Simulation summary

When Nb2TiHfSi4 in Pmmm is calculated with r2SCAN, the calculated band gap is 0.00 eV.
We ran LDA on NbSn2SSe5 in P3m1 (at 1.5 GPa) and found that its calculated band gap is 0.00 eV.